amorphous Al2O3 on amorphous InGaZn4O7, O vacancy (charge 0; 5.1 Å into the amorphous Al2O3 from the interface; nearest its centre are Al at 1.4 Å, Al at 1.7 Å and Al at 1.7 Å) in a stack | PBEsol on HSE06 geometries (remark: atoms' shifts narrowly missed their lab check; one small model of the interface) | initial-state Al 2p binding energy shift due to the defect, for a single atom 1.4 Å from the defect centre 0.23 eV | initial-state ΔBE(Al 2p) due to the defect (single atom, lower ΔBE of 2 site types 1.7 Å from defect center) 0.09 eV | defect-induced initial-state Al 2p binding-energy shift for one atom 1.7 Å from the defect center (higher-valued of 2 site types at that distance) 0.39 eV | initial-state O 1s binding energy shift due to the defect, for a single atom 2.2 Å from the defect centre 0.55 eV | initial-state O 1s binding energy shift due to the defect, for a single atom 2.4 Å from the defect centre 0.53 eV | initial-state O 1s binding energy shift due to the defect, for a single atom 2.5 Å from the defect centre 0.08 eV
germanium (space group Fd-3m) substitutionally doped with arsenic to 3.4×10²⁰ atoms/cm³ (0.781 atomic percent), periodic array of neutral dopants, at the undoped r2SCAN lattice, no spin-orbit coupling, conduction band edge taken at L | HSE06 on r²SCAN geometries (remark: this method missed its lab check; the sampled k-points may miss some valleys) | electron effective mass from the plasma frequency 0.143 mₑ | unscreened plasma energy ħω_p 1.81 eV
amorphous In-Ga-Zn oxide (In:Ga:Zn = 1:2:1), interstitial H (charge 0; as H on metal; nearest metals Zn at 1.9 Å, Ga at 2.7 Å, Ga at 3.0 Å, Ga at 3.2 Å and Zn at 3.4 Å) | r²SCAN (remark: not checked against measurements; a learned potential made the glass; the structure isn't a minimum in HSE06; this form is never the stable one in HSE06) | root-mean-square width of the entire electron spin resonance spectrum arising from indium, gallium and hydrogen hyperfine interactions 20.9 mT | square root of the second central moment of the full EPR spectrum due to In, Ga and H hyperfine interactions without the nucleus contributing most 2.0 mT | spin delocalization (participation ratio, fraction of the ~170-atom cell) 0.018
baddeleyite-type hafnium dioxide, vacancy-W pair (VHf–WHf), charge -2, atom: O with 2 Hf at 1.93 to 2.00 Å, 2.1 Å from the defect | r²SCAN | ground-state q_Bader(O) -1.19 e | Δq_Bader(O) relative to the pristine bulk 0.10 e
the gas-phase ion-pair formation e⁻ + NbF5(PH3) → NbF4(PH3)⁺ + F⁻ + e⁻ | B2GP-PLYP-D3(BJ)//ωB97X-D3(BJ) (remark: not checked against measurements) | thermochemical reaction threshold ΔE(0 K) 9.25 eV
a-InGaZnO (In:Ga:Zn = 4:2:3), O atom (bonded to 2 In, 1 Ga and 1 Zn; 3.75 Å from the defect) at interstitial H (charge -1; as H on metal; nearest metals In at 1.8 Å, Zn at 1.8 Å, Ga at 2.8 Å, In at 2.9 Å and Zn at 3.0 Å) | LAK on r²SCAN geometries (remark: such values missed their lab check; a learned potential made the glass; usually not the lowest form at this charge) | electric quadrupole coupling constant C_Q of the O-17 nucleus 2.28 MHz
HfZrO4 in Pc, F on O's site, polar orthorhombic phase, Hf and Zr in alternate (001) planes, charge 0, spin 1/2, on the O site with 1 Hf and 2 Zr at a mean 2.11 Å, about C1 symmetry, nucleus: F with 2 Zr at 2.20 to 2.30 Å, 1 Hf at 2.23 Å and 1 O at 2.47 Å, part of the defect, 2.2 Å from the atom with the most spin | HSE | integrated spin magnetization in the atom's Voronoi volume 0.018 electrons | local p-channel spin population (PAW-sphere projection) 0.001 electrons
melt-quenched amorphous InGaZnO4 (quench rate 3 K/ps), O atom (bonded to 1 In and 2 Ga; 2.70 Å from the defect) at interstitial H (charge -1; as a hydroxyl; nearest metals Ga at 2.3 Å, Zn at 2.5 Å, Zn at 2.6 Å, In at 3.0 Å and Zn at 3.1 Å) | HSE06 on r²SCAN geometries (remark: such values missed their lab check; a learned potential made the glass; it may ionize in a larger cell; metals trap two of the electrons, and in HSE06 such forms are almost never as stable as charge +1) | electric quadrupole coupling constant C_Q of the O-17 nucleus 6.13 MHz
CH3NC(CH3)(O)NCH3* → CH3NC(CH3)O* + CH3N* on Ru(0001) | rev-vdW-DF2 | r(C···N) of the scissile bond in the transition structure 2.02 Å | transition-state imaginary-mode wavenumber with immobile slab atoms, sign dropped 380 cm⁻¹ | net adsorbate charge at the transition state from Bader analysis -1.05 e | ZPE correction to Ea,fwd -0.07 eV
an isolated pair of neutral Ar and As atoms, lowest electronic state found, relative to the separate atoms | scalar-relativistic r²SCAN (remark: not checked against measurements) | energy relative to the separated atoms at R = 3 Å 0.208 eV | energy relative to the separated atoms at R = 3.25 Å 0.085 eV | energy relative to the separated atoms at R = 3.5 Å 0.029 eV
unimolecular decomposition of CrOF(g) to CrF(g) and O(g) | PBE0-D3(BJ)//ωB97X-D3(BJ) (remark: not checked against measurements) | 0 K bond dissociation energy 4.80 eV
α-cristobalite SiO2(101) slab with single (Q3) silanols at a coverage of 4.9 nm⁻², Hf atom (in C6H16HfN2; bonded to 2 N, and to 2 O of the surface) of the adsorbed product of the step O-Hf(NEtMe)3* + H → O-Hf(NEtMe)2* + HNEtMe (earlier: Hf(NEtMe)4 binds at O-H and loses NEtMe as HNEtMe), coverage 0.61 per nm² | HSE06 ΔSCF on r²SCAN+rVV10 geometries (remark: not checked against measurements; the product may have lower forms; about the mean of a spin-split line; less sure for a transition metal in a compound) | ΔBE(Hf 4f7/2) vs. Hf bonded to 4 N in Hf(NEtMe)4(g) 0.59 eV
bare Co(0001) facet, reaction SiMe3* → SiMe2* + Me* (further dissociation; following SiMe3(NMe2) → SiMe3* + NMe2*; the grafted Si is bonded to three Co of the surface), 0.84 nm² cell | r²SCAN+rVV10 | zero-point vibrational energy correction to the barrier height -0.04 eV | ZPE(final state) − ZPE(initial state) -0.08 eV
amorphous InZnO_x (In/Zn = 1/1), O atom (of a hydroxyl; neighbours Zn at 2.13 Å (which has 4 O), In at 2.19 Å (6 O), In at 2.20 Å (6 O); H at 1.010 Å; 1.01 Å from the defect) at interstitial H (charge +1; as a hydroxyl; nearest metals Zn at 2.4 Å, Zn at 2.6 Å, In at 2.6 Å, In at 2.8 Å and In at 3.0 Å) | LAK ΔSCF on r²SCAN geometries (remark: a learned potential made the glass; without the cell's charged background, about 0.2 eV higher per unit of positive charge) | O 1s core-level binding energy shift relative to the O average in the defect-free film 1.52 eV
GaH(OH)⁻ + H dissociation channel of electron attachment to an isolated GaH2(OH) molecule | B2GP-PLYP-D3(BJ)//ωB97X-D3(BJ) (remark: not checked against measurements) | thermochemical reaction threshold ΔE(0 K) 1.95 eV
amorphous InGaO_x (In/Ga = 3/1), H atom (neighbours In at 1.89 Å (which has 5 O), In at 1.97 Å (5 O); nearest O at 2.52 and 2.57 Å) at interstitial H (charge -1; as H on metal; nearest metals In at 1.9 Å, In at 2.0 Å, Ga at 3.0 Å, In at 3.1 Å and In at 3.4 Å) | r²SCAN (remark: such values missed their lab check, which had only other elements; a learned potential made the glass; usually not the lowest form at this charge; includes a lasting rearrangement of the glass) | ²H quadrupole coupling constant C_Q 0.060 MHz | ηQ 0.07
beta-Si3N4 (0001) surface, 6.0 NH2/nm² + 6.0 NH/nm², reaction N-H* + AlCl3 → N-AlCl2* + HCl (first ligand exchange), 1.50 nm² cell | HSE06-D3(BJ)//r²SCAN+rVV10 (remark: not checked against measurements) | precursor-state adsorption energy before reaction (negative = bound) -2.56 eV | energy of the separated products relative to the separated reactants -0.80 eV | reaction energy at the most stable site found, from separated reactants to separated products -1.12 eV | energy of reaction from isolated reactants to adsorbed products, before any product desorbs -1.24 eV | energy required to desorb the gaseous product 0.44 eV
aqueous conversion of [Hf(HO2)2(OH)2(H2O)2] (distorted pentagonal bipyramidal, singlet, ligand bound by 2 O and 1 OH, protonated at O and coordinated O) to [Hf(HO2)(O2)(OH)(H2O)2] (pentagonal bipyramidal, singlet, ligand bound by 3 O and 1 OH, protonated at coordinated O), balanced by liquid water; ligand, in any protonation state: peroxide | PBE0-D3(BJ)/SMD//B3LYP-D4 with no outer waters (remark: not checked against measurements) | standard Gibbs energy change (ΔG°, 25 °C) -13.0 kJ mol⁻¹
Nb_W in free-standing monolayer 2H-WS2 under 4% biaxial tensile strain | rev-vdW-DF2 (remark: not checked against measurements) | formation energy in the neutral charge state with bulk bcc Nb and bcc W as references -1.10 eV
HfSiO4 in I41/amd, Si on Hf's site, in its lowest form at each charge | HSE (remark: the supercell may bias an open shell's anisotropy; it may have changed its form; a charge isn't stable at this strain; not checked against measurements) | (-1/-2) charge transition level above the VBM at -2% biaxial strain in the (001) plane 5.810 eV
elementary step CHNH* + * → CNH* + H* on RuAl(100) with Al termination | harmonic transition-state theory on rev-vdW-DF2 (remark: this method missed its lab check on barriers) | lg(k_fwd/s⁻¹) at 200 °C 3.2 | lg(k_fwd/s⁻¹) at 300 °C 4.9 | lg(k_fwd/s⁻¹) at 400 °C 6.1 | log10 kb (s⁻¹ per site, unit coverages) at 300 °C 10.0
zinc-blende GaAs in F-43m, vacancy of As next to a vacancy of Ga, charge +1, spin 1/2, about Cs symmetry, nucleus: Ga with 4 As at 2.44 to 2.50 Å, 5.91 Å from the atom with the most spin, mean of 2 alike | DD-PBE0 on HSE06 geometries (remark: sensitive to the k-mesh) | integrated spin magnetization in the atom's Voronoi volume 0.021 electrons
gas-phase DEA reaction e⁻ + VF → V + F⁻ | r²SCAN-D4//ωB97X-D3(BJ) (remark: not checked against measurements; a ground state's spin is unsure) | thermochemical reaction threshold ΔE(0 K) 2.94 eV
wurtzite GaN(0001) capacitor with Ti(0001) electrodes under short-circuit boundary conditions, 8 cation planes thick, hcp Ti strained to fit the film, single domain, at the interface that the polarization points toward | r²SCAN+rVV10 (remark: not checked against measurements; an electrode reconstructed; an interface reacted; the film reconstructed here) | distance along the interface normal from the film's last cations to the 1st electrode layer 2.06 Å | vertical buckling in the electrode's terminating layer at the interface 3.38 Å | areal Bader charge density of the nearer half of the electrode 18.97 e/nm² | average atoms-in-molecules (AIM) charge q(N) of the film's outermost nitrogen -1.71 e | largest outward offset of the film's N from its terminal cation layer 3.28 Å
GaMe3 adsorbed on bare Pd(111), coverage 0.95 per nm², reacted: split into GaCH3 (on Pd) and 2 × CH3 (on Pd), 2 Ga-C bonds opened | r²SCAN+rVV10 | nonlocal vdW term of the adsorption energy -0.59 eV
zirconium diboride (ZrB2) in No. 191, AlB2-type structure, in shear on (10-10) along [0001], other stresses relaxed | GGA-PBEsol (remark: not checked against measurements; the crystal gives way abruptly) | engineering shear strain γm corresponding to the stress maximum 29.8 %
a-InGaZnO (In:Ga:Zn = 1:1:4), O atom (neighbours Zn at 2.00 Å (which has 4 O), Zn at 2.00 Å (4 O), Zn at 2.06 Å (4 O), In at 2.25 Å (5 O); 2.62 Å from the defect) at interstitial H (charge 0; as H on metal; nearest metals Zn at 1.8 Å, Zn at 1.9 Å, Zn at 2.9 Å, Zn at 2.9 Å and Ga at 3.2 Å) | LAK on r²SCAN geometries (remark: a learned potential made the glass; this form is never the stable one in HSE06) | ¹⁷O isotropic hyperfine coupling constant -26.3 MHz | principal value of A(¹⁷O) with the smallest magnitude -17.1 MHz | intermediate-magnitude principal value of the ¹⁷O hyperfine tensor -17.3 MHz | largest-magnitude principal value of the ¹⁷O hyperfine tensor -44.4 MHz
titanium monocarbide (TiC) in No. 225, vacancy-mediated Pt diffusion, on C's site, paired with a vacancy of C | r²SCAN | Bader charge of Pt in the lowest-energy configuration -1.26 e | m_Pt, lowest-energy state 0.0 μ_B | relaxation volume in the lowest-energy state 17.7 Å3 | shortest Pt–Ti interatomic distance in the most stable configuration 2.27 Å | shortest Pt–C interatomic distance in the most stable configuration 2.60 Å
Sc_ad on Al/Sc-terminated L1_2-Al3Sc(211), ideal cut, lowest-energy termination | r²SCAN (remark: this method missed its lab check on pure metals' adatoms; uses lower magnetic states in which it wasn't relaxed) | migration energy Em for motion along [01-1] 0.18 eV | Arrhenius activation energy for diffusion (formation + migration) in direction [01-1], stoichiometric material at 300 °C 1.57 eV
clean CoSi2(111) with the surface stacking sequence Si/Co/Si, F atom (bonded to C; one of 3 alike) of intact adsorbed CF3, coverage 0.91 per nm² | PBEsol ΔSCF on r²SCAN+rVV10 geometries (remark: not checked against measurements; at best metastable, as a reacted form is lower) | BE(F 1s) + Φ(adsorbate-free surface) − BE(F 1s, F bonded to H in HF gas) -2.75 eV
Si0.5Ge0.5(100)-(2×1), with one Cl on each dimer atom, SiHCl3 adsorbed, 1.22 nm² cell, gas at 10 Pa | transition-state theory on optB88-vdW//r²SCAN+rVV10 (remark: not checked against measurements; one random arrangement of the alloy) | log10 of the equilibrium fractional coverage of the molecular (non-dissociated) precursor state at 250 °C, ignoring its reactions -9.1
Li in Fm-3m, (001) top surface, current along [110], single crystal with fully diffuse surfaces | r²SCAN + a Boltzmann size-effect model (remark: not checked against measurements) | resistivity of a 5 nm wide square wire at 295 K 26.5 micro-ohm cm | resistivity of a 10 nm wide square wire at 295 K 17.8 micro-ohm cm | resistivity of a 20 nm wide square wire at 295 K 13.3 micro-ohm cm